Calculated properties

When an antiparallel bilayer of ZrS2 on H-MoTe2 in AbA AcB stacking (sites lettered from the bottom, anions in capitals, strained to a common lattice) is calculated with LDA (remark: not checked against measurements; rough, as the gap is nearly or fully closed), the ΔE_tot w.r.t. AbA BaC stacking is 66.37 meV per unit cell, the interlayer gap Δz between the interfacial atomic planes is 3.640 Å and the ΔV (top vacuum − bottom vacuum) is -500.5 mV.